DFT results

DFT-HSE06 gives orthorhombic CdSnAsP [I2<sub>1</sub>2<sub>1</sub>2<sub>1</sub>] (remark: doubtful: it includes the strain energy of another functional's geometry) an energy of mixing ΔE<sub>mix</sub> (reference states: CdSnAs<sub>2</sub> and CdSnP<sub>2</sub>, both in space group I-42d) of 4.972 meV per atom.